crystal  space group  system  functional  volume per atom [Å^3/atom]
FeIr3  No. 123  +2.25% biaxial strain in the (001) plane  BEEF-vdW  14.4
Hf4AsGaN2  No. 187  -  r²SCAN+SOC  15.3